Bi2TeS2 [R-3m] by DFT-r2SCAN -> enthalpy of formation -0.35 eV atom⁻¹
IrTe3 [P2_1/c] by r2SCAN+rVV10 with the gap of HSE06, with independent particles -> imaginary part of the film's refractive index at 365 nm 2.55, refractive index n of the film at 365 nm 3.29
In4Ge4Si4AsP3 [Cm] by r2SCAN, of the electrons alone, at long wavelengths -> refractive index anisotropy (Δn) 0.130, optical index n 3.484
CaMgAu4 [F-43m] by DFT-r2SCAN -> volume per atom 20.1 Å³ per atom